Formula  Symmetry  Case  Functional  γ_surf [J/m^2]
FePd₆Tm  P4/mmm, tetragonal  (114) facet  r²SCAN  1.6